First-principles data

KVOBr3Cl (space group P1), -0.75% biaxial strain in the (001) plane / PBEsol / lowest q = 0 optical phonon frequency ν_opt (minus sign if imaginary) 56.09 1/cm
beta-GaSe (space group P63/mmc), +2% biaxial strain in the (10-10) plane, other dimensions held / PET-OMat-S+D3(BJ) (machine-learned potential) / lowest q = 0 optical phonon frequency ν_opt (minus sign if imaginary) 14.55 1/cm
CsCaSbBr₆ (space group #149) / MS-PBEl / E_f -1.45 eV per atom
Ba2NF (space group R-3m), +1.6% biaxial strain in the (0001) plane / optB88-vdW / strain energy 3.186 meV per atom / average in-plane stress (tensile positive) 1.482 GPa